Computed values

[r2SCAN+rVV10] Zn3CdHg2Se4Te2 [Cm]: energy of mixing ΔE_mix (reference states: Cd₂HgSe₂Te and Zn₂HgSe₂Te, both in space group P3m1) = 8.377 meV per atom